First-principles data

fcc Al Σ19(331)[1-10] STGB containing a solute Si atom, one solute atom per 0.87 nm² | r²SCAN (remark: not checked against measurements) | E(solute at its most stable site on either fracture surface) − E(solute on a substitutional site in bulk Al): -0.54 eV